Simulation summary

At the hybrid DFT (HSE06) level, La2HfO5 in Pnma shows a theoretical energy gap of 5.6 eV.